DFT results

monoclinic Hg3S4Zn (0 1 0) surface [Cm, monoclinic], film 10.1 angstroms in thickness | r2SCAN+rVV10 | ionization potential: 5.89 eV
tetragonal NbSiY (1 0 0) surface [I4/mmm, tetragonal], film 7.9 angstroms in thickness | optPBE-vdW | density of states within about 0.2 eV of the Fermi energy: 1.200 states/eV per atom
tetragonal Al5Co [I4/mcm, tetragonal], Fe incorporated on the Co sublattice, substitution level 1/4 | MS1 | density of states within about 0.4 eV of the Fermi energy: 0.377 states/eV per atom
tetragonal Au5InMn [P4/mmm, tetragonal] | DFT-PBEsol (remark: doubtful) | a-axis lattice constant: 3.904 angstrom | unit-cell edge length c: 8.476 angstrom | mean distance to the closest neighbouring atom: 2.777 angstrom
tetragonal Al2Os (0 0 1) surface [I4/mmm, tetragonal], film 4.1 angstroms in thickness | DFT (LDA) | calculated energy gap: 0.00 eV
monoclinic In2MnSe6Zr2 (0 1 0) surface [C2/m, monoclinic], film 11.3 angstroms in thickness | DFT (r2SCAN) | net spin moment: 0.45 μ_B/atom
rhombohedral In3Te4 [R-3m, rhombohedral], Mg incorporated on the In sublattice (site 2 of 2), substitution level 1/12 | rev-vdW-DF2 (remark: doubtful: it includes the strain energy of another functional's geometry) | energy of substitution: -0.66 eV
orthorhombic IrPZr [Pnma, orthorhombic] | DFT (r2SCAN) | a-axis lattice constant: 6.528 angstrom | b-axis length: 3.830 angstrom | unit-cell edge length c: 7.380 angstrom
triclinic AlGa4NP4 [P1, triclinic] | hybrid DFT (HSE06) | calculated energy gap: 2.35 eV
monoclinic Cd7MgTe8 [Cm, monoclinic], As incorporated on the Te sublattice (site 3 of 8), substitution level 1/24 | r2SCAN+D4+SOC (remark: doubtful: it includes the strain energy of another functional's geometry) | energy of substitution: 1.53 eV
cubic MgRh2Si [Fm-3m, cubic] | DFT-PBEsol | average volume per atom: 13.1 Å^3/atom
cubic AlCoHfRu [F-43m, cubic], Sn incorporated on the Al sublattice, substitution level 1/8 | r2SCAN+SOC | density of states within about 0.4 eV of the Fermi energy: 0.364 states/eV per atom
orthorhombic Ge5Sn [Pmm2, orthorhombic] | r2SCAN+SOC | density of states within about 0.4 eV of the Fermi energy: 0.038 states/eV per atom
hexagonal AlLa3S7Ti [P63, hexagonal], Br incorporated on the S sublattice (site 3 of 3), substitution level 1/14 | hybrid DFT (HSE06) (remark: doubtful) | spin polarization near the Fermi level: -3.28 %
tetragonal BCo2GeY (1 0 0) surface [I4mm, tetragonal], film 7.4 angstroms in thickness | vdW-DF3-opt1 (remark: doubtful: it includes the strain energy of another functional's geometry) | surface energy γ: 2.23 J/m2
NiAu2In [I4/mmm], (100) surface, 6.1 Å film | HISS | work function φ: 4.77 eV
trigonal Cd5S4Te2Zn [P3m1, trigonal], neutral Cd vacancy (site 2 of 5), 36-atom host supercell, chemical potentials taken from the elemental phases | DFT (LDA) | ΔE_f: 1.27 eV
tetragonal Ba5Bi2OSe [P4/mmm, tetragonal], Br incorporated on the Se sublattice, substitution level 1/4 | hybrid DFT (HSE06) (remark: doubtful: it includes the strain energy of another functional's geometry) | energy of substitution: 0.68 eV
orthorhombic Cd2Ge4Mn3Re3 [Cmmm, orthorhombic] | optB86b-vdW (remark: doubtful: it includes the strain energy of another functional's geometry) | formation enthalpy: 0.26 eV/atom
tetragonal Bi2OSc4 (1 0 0) surface [I4/mmm, tetragonal], film 10.7 angstroms in thickness | HISS | work function φ: 3.43 eV
tetragonal Ba3LaO12Ti4 [P4/mmm, tetragonal], neutral Ba vacancy (site 2 of 3), 40-atom host supercell, chemical potentials taken from the elemental phases | hybrid DFT (HSE06) (remark: doubtful: it includes the strain energy of another functional's geometry) | ΔE_f: 3.11 eV
monoclinic BrFeO [P2/c, monoclinic], neutral O interstitial, 24-atom host supercell | rVV10 | total spin moment m_s of the cell: 0.000 μB | largest on-site spin moment: 3.498 μB
Ru2Ta3W, slab cut parallel to the (101) plane, ≈9-Å-thick layer, film plane {310} in the underlying cubic frame, outermost Ru exchanged for Pt | HSE03 | work function φ: 4.67 eV
tellurantimony (Sb2Te3), Hg incorporated on the Sb sublattice, substitution level 1/14 | r2SCAN+rVV10 | energy of substitution: 0.34 eV